{"compound": "reaction RuCp2* → Ru(cyclo[CCHCHCHCH])(Cp)* + H* on Al-terminated RuAl(100) precovered with 22.3 Ru per nm²", "system": "1.61 nm² cell", "method": "harmonic transition-state theory on RPBE//rev-vdW-DF2", "remark": "it may split as it lands; the barrier may be far too high, as the path may not begin at the reactant's lowest pose; the program warned about an electronic state; the search may have missed a lower arrangement of the layer; may be too fast, as any rise to the separated fragments isn't counted", "log10(k1/s⁻¹), forward step, T = 200 °C": -0.4, "log10(k1/s⁻¹), forward step, T = 300 °C": 1.9, "log10(k1/s⁻¹), forward step, T = 400 °C": 3.5}
{"compound": "decomposition of chemisorbed or physisorbed Ti(NH2)F4 to surface-bound Ti(NH)F4 and H on N/Ti-terminated TiN(100)", "method": "harmonic transition-state theory on optB88-vdW//rev-vdW-DF2", "remark": "the same calculation in rev-vdW-DF2 missed its lab check on barriers", "log10(k1/s⁻¹), forward step, T = 200 °C": -0.1, "log10(k1/s⁻¹), forward step, T = 300 °C": 2.1, "log10(k1/s⁻¹), forward step, T = 400 °C": 3.7, "log10(k_rev/s⁻¹) at 300 °C, per site at unit coverages": 7.0}